| compound | space group | case | method | result |
|---|---|---|---|---|
| Ca₂YW₂O₁₂As | I4₁/a | temperature: 300 K | r²SCAN | lattice thermal conductivity 2.2 W/(m K); isotopically pure lattice thermal conductivity 2.2 W/(m K); lattice thermal conductivity in 100 nm grains 1.9 W/(m K); lattice thermal diffusivity 0.89 mm²/s; isochoric heat capacity 2.46 MJ/(m³ K); heat capacity weighted anharmonic linewidth percent of frequency 2.4 |
| AlCuSeS | I2₁2₁2₁ | electron carriers | r2SCAN + spin-orbit coupling | highest power factor over relaxation time (300 K) 3.2 ×10¹⁰ W/(m K² s); highest power factor over relaxation time (600 K) 13 ×10¹⁰ W/(m K² s); highest power factor over relaxation time (900 K) 27 ×10¹⁰ W/(m K² s) |
| SrNi₂P₂O₈ | P1̄ | temperature: 300 K | r2SCAN+U | lattice thermal conductivity within one 100 nm grain (a) 2.2 W/(m K); lattice thermal conductivity within one 100 nm grain (b) 1.6 W/(m K); lattice thermal conductivity within one 100 nm grain (c) 1.6 W/(m K) |
| Ni₂BiBP₂O₁₀ | P2₁/m | temperature: 300 K | r2SCAN+U | frequency below which heat is carried (50%) 52 cm-1; frequency below which heat is carried (90%) 201 cm-1 |